Within r2SCAN+rVV10, CsGaTe2 [P41212] is found to have an energy of formation of -0.90 eV per atom. pyrochlore lanthanum hafnate was studied in hybrid DFT (HSE06), where its energy of formation equals -3.69 eV per atom. Within DFT (r2SCAN), LuRuB2 [Pnma] is found to have an energy of formation of -0.70 eV per atom. TlGaAl2As4 [I-42m] was studied in r2SCAN+rVV10, where its energy of formation equals -0.38 eV per atom.